DFT results

At the r²SCAN+rVV10 level, CH₄Co₂O₇P₂ (C2/c) shows a C11 of 131 GPa, a C12 of 53.8 GPa, a C13 of 57.7 GPa, a C22 of 118 GPa, a C23 of 63.9 GPa and a C33 of 135 GPa.